Compound; Symmetry; Case; Method; Remark; Result
hexagonal TaN; P-6m2; WC structure, sheared on (0001) along [1-100] with a constant superimposed hydrostatic tensile stress of 2 GPa, otherwise relaxed, stress and strain measured from the prestressed state; DFT (r2SCAN); -; "ΔH_strain at 1.4% shear strain 1.6 meV atom⁻¹; ΔH_strain at 3.5% shear strain 10.1 meV atom⁻¹; ΔH_strain at 7% shear strain 40.0 meV atom⁻¹; ΔH_strain at 10.5% shear strain 87.4 meV atom⁻¹; ΔH_strain at 12.2% shear strain 116.3 meV atom⁻¹; ΔH_strain at 14% shear strain 147.6 meV atom⁻¹"
free pair of neutral silicon and sulfur atoms; -; energy: CM frame, scattering: classical, potential: repulsive part, state: lowest found; scalar-relativistic Hartree-Fock; not checked against measurements; "momentum-transport cross section for collisions at 100 eV 3.05 Å²; momentum-transport cross section for collisions at 300 eV 1.61 Å²; momentum-transport cross section for collisions at 1000 eV 0.728 Å²; momentum-transport cross section for collisions at 3000 eV 0.298 Å²"
α-GaN; -; defect pair of fluorine incorporated on the nitrogen sublattice and boron incorporated on the gallium sublattice, charge 0, C3v symmetry, local vibrational mode: the 3rd highest of 5; RPBE at r²SCAN's lattice; may lie within the host's longitudinal optical band; harmonic frequency 777 cm⁻¹
an isolated pair of neutral Al and Ir atoms; -; lowest electronic state found, relative to the separate atoms; scalar-relativistic PBE0; "not checked against measurements; lacks spin-orbit coupling, which matters here"; "interatomic potential at 0.9 Å 179.4 eV; interatomic potential at 1 Å 112.1 eV; interatomic potential at 1.1 Å 70.21 eV; interatomic potential at 1.2 Å 43.55 eV; interatomic potential at 1.3 Å 26.70 eV; interatomic potential at 1.4 Å 15.91 eV"